First-principles data

crystal, space group, system, theory, remark, result, experiment
rutile TiO2, P42/mnm, +1.5% uniaxial strain along [110], GGA-PBEsol, -, strain averaged over the two transverse directions -0.173 %, -
WSTe, R3m, ordered R3m structure with 40% unlike-atom pairs, PBE+D3(BJ), -, a 3.327 Å; c 19.31 Å; crystal density 9.244 g cm⁻³; ⟨dNN⟩ 2.523 Å, -
Sc2GaAl3N6, C2/m, C2/m order with 43% unlike pairs, HSE, doubtful: it includes the strain energy of another functional's geometry, energy per atom referenced to the C2/m-ordered phase with 57% unlike pairs -25.63 meV atom⁻¹, -
ordered Ge1.5Si1.5N4, P-6, "(0001) biaxial strain, ε = -3%", GGA-PBEsol, -, a 7.598 Å; c 3.038 Å; crystal density 4.529 g cm⁻³; ⟨dNN⟩ 1.740 Å; shortest Ge–X distance (X in the first shell) 1.798 Å; d_max from Ge to its first coordination shell 1.828 Å, -
GeC, P3m1, -, SevenNet-0 (machine-learned potential), -, ΔEf 0.41 eV atom⁻¹, -
TiTaW2, Pmmm, -, GGA-PBE, -, volume 16.5 Å^3/atom, -
CuTe2Cl, -, freestanding sheet, PET-MAD-S 1.6 (machine-learned potential), without LO-TO splitting, top zone-centre optical mode 238 cm-1, -
cooperite (platinous sulfide), -, shear strain of +1.8% between the [110] and [001] directions, MS2, -, calculated minimum direct energy gap 0.650 eV, unstrained PtS (P42/mmc): optical gap = 0.8 eV (298 K)
Hf2ZrSiO8, P2, -, GGA-PBE, -, electron effective mass 1.27 m_0, -
Cr4OTe3Cl4, Pmm2, -, HSEsol, -, total magnetic moment per atom 1.10 μB/atom, -
GaAlScN3, Cm, -, LDA, -, volume 11.7 Å^3/atom, -
Hg (quicksilver), P6/mmm, -, GGA-PBE, doubtful, a 5.618 Å; c 3.312 Å; ⟨dNN⟩ 3.267 Å, -